Q: What does MACE-MPA-0 (machine-learned potential) give for Bi3NiCo2La9 (P-3m1, trigonal)?
A: The transverse speed of sound in a polycrystal is 1.394 km/s and the elastic Debye temperature is 149.7 K.

Q: What does SevenNet-0 (machine-learned potential) give for Pb3Al2La2Ge (P3m1, trigonal)?
A: The transverse speed of sound in a polycrystal is 0.973 km/s and the elastic Debye temperature is 107.6 K.

Task: estimate the r2SCAN meta-GGA result for GaIn3PdSr (Cm, monoclinic).
Answer: transverse speed of sound in a polycrystal 1.956 km/s and elastic Debye temperature 227.1 K

Q: What does PET-OMAD-S (machine-learned potential) give for Ag4Cd2SnGeS8 (Pm)?
A: The transverse speed of sound in a polycrystal is 1.760 km/s and the elastic Debye temperature is 208.0 K.

Task: estimate the GGA-PBEsol result for Ga2Sc4Ge3O15 (Cc, monoclinic).
Answer: transverse speed of sound in a polycrystal 3.724 km/s and elastic Debye temperature 540.8 K

Q: What does PET-OMat-S (machine-learned potential) give for IrCo3Ti4Ge4 (Pm, monoclinic)?
A: The transverse speed of sound in a polycrystal is 2.907 km/s and the elastic Debye temperature is 398.9 K.

Task: estimate the r2SCAN meta-GGA result for TaBaSbO6 (P312, trigonal).
Answer: transverse speed of sound in a polycrystal 2.546 km/s and elastic Debye temperature 337.9 K

Q: What does PET-OMat-S (machine-learned potential) give for BiSn2In4Co4Sb (Pm, monoclinic)?
A: The transverse speed of sound in a polycrystal is 1.960 km/s and the elastic Debye temperature is 239.2 K.

Q: What does MACE-MPA-0 (machine-learned potential) give for Nb4VW3 (Cmmm)?
A: The transverse speed of sound in a polycrystal is 2.436 km/s and the elastic Debye temperature is 319.2 K.

Q: What does MACE-MPA-0 (machine-learned potential) give for NaSi5Ge (Cmc2_1, orthorhombic) (remark: doubtful: it relaxed to a cell whose proportions differ from the given one's by over 8%)?
A: The transverse speed of sound in a polycrystal is 3.363 km/s and the elastic Debye temperature is 412.3 K.

Task: estimate the PET-OMat-S (machine-learned potential) result for Ga4Ni8TaZrSc2 (Imm2, orthorhombic).
Answer: transverse speed of sound in a polycrystal 2.763 km/s and elastic Debye temperature 378.7 K

Q: What does PET-OMat-S (machine-learned potential) give for MoCrAs2P2 (Cm)?
A: The transverse speed of sound in a polycrystal is 3.706 km/s and the elastic Debye temperature is 496.0 K.

Q: What does GGA-PBEsol give for Ni3PdFe2Mn2 (P4/mmm, tetragonal)?
A: The transverse speed of sound in a polycrystal is 3.005 km/s and the elastic Debye temperature is 438.3 K.

Task: estimate the GGA-PBEsol result for NbMoAl2 (P4mm).
Answer: transverse speed of sound in a polycrystal 3.279 km/s and elastic Debye temperature 433.4 K

Q: What does PET-OMAD-S (machine-learned potential) give for Ga3YLa2N6 (C2, monoclinic)?
A: The transverse speed of sound in a polycrystal is 2.815 km/s and the elastic Debye temperature is 385.4 K.

Q: What does MACE-MPA-0 (machine-learned potential) give for AcLaBa2O4I2 (Amm2, orthorhombic)?
A: The transverse speed of sound in a polycrystal is 1.636 km/s and the elastic Debye temperature is 181.1 K.

Task: estimate the r2SCAN meta-GGA result for YSc2Hf3Ir6 (Immm).
Answer: transverse speed of sound in a polycrystal 2.157 km/s and elastic Debye temperature 277.7 K

Q: What does GFN1-xTB (tight binding) give for Al3InAsP3 (Pmm2, orthorhombic)?
A: The transverse speed of sound in a polycrystal is 2.971 km/s and the elastic Debye temperature is 350.1 K.

Task: estimate the PET-MAD-S 1.6 (machine-learned potential) result for Sc6TeSSe (Cm).
Answer: transverse speed of sound in a polycrystal 2.979 km/s and elastic Debye temperature 356.1 K

Q: What does HSE06 hybrid DFT give for InAl5Mn2Ba2 (I4/mmm, tetragonal)?
A: The transverse speed of sound in a polycrystal is 3.271 km/s and the elastic Debye temperature is 385.3 K.

Task: estimate the GGA-PBEsol result for TiSc2O5 (Cmcm, orthorhombic).
Answer: transverse speed of sound in a polycrystal 4.255 km/s and elastic Debye temperature 614.7 K

Task: estimate the MACE-MPA-0 (machine-learned potential) result for CdAuAgO4 (P-1, triclinic).
Answer: transverse speed of sound in a polycrystal 2.035 km/s and elastic Debye temperature 287.4 K

Q: What does PET-OMat-S (machine-learned potential) give for Mn8Co2PtFe (Pm, monoclinic)?
A: The transverse speed of sound in a polycrystal is 3.022 km/s and the elastic Debye temperature is 424.4 K.

Task: estimate the PET-MAD-S 1.6 (machine-learned potential) result for Be8Rb2As5P (P2/m, monoclinic).
Answer: transverse speed of sound in a polycrystal 3.492 km/s and elastic Debye temperature 441.2 K

Q: What does Stillinger-Weber (force field) give for Hg3CdS2TeSe (Amm2, orthorhombic)?
A: The transverse speed of sound in a polycrystal is 1.712 km/s and the elastic Debye temperature is 188.5 K.

Task: estimate the PET-OMat-S (machine-learned potential) result for Sn4Pt3IrMn4 (P-43m, cubic).
Answer: transverse speed of sound in a polycrystal 1.523 km/s and elastic Debye temperature 189.6 K

Task: estimate the PET-OMat-S+D3(BJ) (machine-learned potential) result for CaBiTeSeBr (C2/m).
Answer: transverse speed of sound in a polycrystal 1.363 km/s and elastic Debye temperature 142.5 K

Q: What does SevenNet-l3i5 (machine-learned potential) give for Pt2NiCo21 (Immm, orthorhombic)?
A: The transverse speed of sound in a polycrystal is 2.780 km/s and the elastic Debye temperature is 411.1 K.

Q: What does PET-OMAD-S (machine-learned potential) give for Zr6Ru2Li3Zn (I4mm)?
A: The transverse speed of sound in a polycrystal is 2.287 km/s and the elastic Debye temperature is 293.5 K.

Task: estimate the r2SCAN meta-GGA result for CdMg3S3Se (Pmmm, orthorhombic).
Answer: transverse speed of sound in a polycrystal 3.512 km/s and elastic Debye temperature 434.5 K

Task: estimate the MACE-MPA-0 (machine-learned potential) result for YbScBi4O8I2 (I4/mmm).
Answer: transverse speed of sound in a polycrystal 1.881 km/s and elastic Debye temperature 236.7 K

Q: What does r2SCAN meta-GGA give for PtCo2Fe3 (P-3m1, trigonal)?
A: The transverse speed of sound in a polycrystal is 2.454 km/s and the elastic Debye temperature is 354.7 K.